| crystal | system | theory | remark | chemisorption or physisorption energy (negative if bound) [eV] |
|---|---|---|---|---|
| Al(C2H5)3* on Al-terminated θ-CuAl2(001) with 2.2 hfac/nm² | 1.83 nm² cell, hfac: hexafluoroacetylacetonate | RPBE//rev-vdW-DF2 | the same calculation in rev-vdW-DF2 missed its lab check on clean surfaces; the layer rearranges into a lower form than its reference; the search may have missed a lower arrangement of the layer | 0.45 |